Computed values

TlCs2AsBr6 in No. 225 by r2SCAN+rVV10 -> distance to the next valence band 1.97 eV
Nb4GeC2S in P-6m2 by r²SCAN -> reflectance (450 nm) 47 %, reflectance (550 nm) 54 %, reflectance (633 nm) 58 %, reflectance (650 nm) 59 %